Compound	Space group	System	Method	Surface energy per unit area [J m-2]
AgCd2AlS4	I-42m, No. 121	(110) face	DFT (r2SCAN)	0.52
Zr4MnCu	I422, No. 97	(110) face	DFT (r2SCAN)	1.80